r2SCAN+D3(BJ) gives Ca2AsH(100) surface (P4/nmm) (8.7 Å slab) a surface energy γ of 0.84 J/m^2.
MS0 gives ZnAgMg2Ba(100) surface (I4mm) (4.6 Å slab) (remark: doubtful: it includes the strain energy of another functional's geometry) a surface energy γ of 0.67 J/m^2.
SevenNet-0 (machine-learned potential) predicts that the (100) surface of CaCu2Zn2 (I4/mmm) (4.1 Å film) has a surface energy γ of 0.79 J/m^2.
AM05 predicts that the (110) surface of BaCrO4 (I41/amd) (11.1 Å film) has a surface energy γ of 0.36 J/m^2.